Simulation summary

crystal & system & functional & remark & result \\
\hline
Zr$_{0.4}$Hf$_{0.6}$O$_2$/SiGe$_3$ interface & - & r2SCAN meta-GGA & a learned potential made the glass; this method failed its lab check & mass density of the insulator 7.466 g/cm^3; optical dielectric constant of the insulator 4.256 \\
cubic La(111) deposited on WS$_2$(0001) & - & r2SCAN+rVV10 with HSE06 band edges & this method failed a lab check: a barrier's change between two metals on one substrate & n-type Schottky barrier 0.50 eV; p-type Schottky barrier 1.01 eV \\
P-3m1 PtS2(0001) on Fm-3m BaSe(100) & - & r2SCAN+rVV10 & - & separation work 0.40 J m⁻²; shortest nearest-neighbour distance across the interface 3.31 Å; dipole-induced potential shift at the interface 0.88 eV \\
Ni(111) grown on YH$_2$(111) & - & r2SCAN+rVV10 & - & separation work 2.70 J m⁻²; shortest nearest-neighbour distance across the interface 1.61 Å; V$_{CPD}$ 2.08 eV \\
RuO$_2$(100) grown on LaRu$_2$(110) & - & r2SCAN+rVV10 & - & separation work 4.04 J m⁻²; shortest nearest-neighbour distance across the interface 1.98 Å; V$_{CPD}$ 3.06 eV \\
In(101) on IrSi(010) (MnP structure) & - & r2SCAN+rVV10 & - & ideal work of separation (W$_{sep}$) 2.29 J m⁻²; work of adhesion W$_{ad}$ (at most 2γ_metal) 1.03 J m⁻²; contact angle 0 deg; interfacial separation 2.09 Å \\
monolayer α-In2Se3 (tetrahedral In down) on Rh(111) & - & r2SCAN+rVV10 with HSE06 band edges & this method failed a lab check: a barrier's change between two contacts, against spectra & n-type Schottky barrier 0.54 eV; p-type Schottky barrier 0.998 eV \\
film of Al(111) on C-ended WC(0001) & - & r2SCAN+rVV10 & this method failed its lab check & ideal work of separation (W$_{sep}$) 5.55 J m⁻²; work of adhesion W$_{ad}$ (at most 2γ_metal) 2.06 J m⁻²; contact angle 0 deg \\
Fm-3m Na2Se(111) on Fm-3m PbS(111) & - & r2SCAN+rVV10 with HSE06 band edges & - & valence band step from PbS to Na$_2$Se -1.26 eV \\
AlB2-type YSi$_2$(10-10) grown on ZnSb(100) & - & r2SCAN+rVV10 & this method failed a lab check: work of separation & separation work 0.93 J m⁻² \\
c-BN(001) with a Ti$_5$Si$_3$ overlayer & - & r2SCAN meta-GGA & - & areal energy density of the interface 3.64 J m⁻² \\
substitutional C at the SiO$_2$/Si(001) interface, Si site, rough interface model & 1.69×10¹⁴ per cm² & r2SCAN meta-GGA & a lone dopant may differ; an idealized interface; this method failed its lab check & energy change on moving the impurity from bulk silicon to the interface -0.84 eV; ΔV$_{dopant}$ (electron energy, SiO$_2$ − Si) -0.05 eV \\